Calculated properties

r²SCAN gives Pt_C in 3C-silicon carbide (F-43m, no. 216) (charge state +1, 1 unpaired electron) a displacement of Pt from the lattice site of 0.31 Å.